rhombohedral NaBa₃BiO₆ in R-3c (-2% [1-100] uniaxial strain) was studied in DFT-LDA, where its length of lattice vector c equals 12.06 Å, its D_calc equals 6.741 g/cm³, its ⟨d_NN⟩ equals 2.279 Å, its shortest Na–X distance (X in the first shell) equals 2.443 Å, its longest Na–X distance (X = first-shell neighbor) equals 2.478 Å and its average transverse strain equals 0.631 %. IrSb3 in Im-3 (-2.4% uniaxial strain along [111]) was studied in AM05, where its strain energy equals 6.495 meV per atom and its longitudinal stress in uniaxial tension (+) or compression (−) equals -3.425 GPa.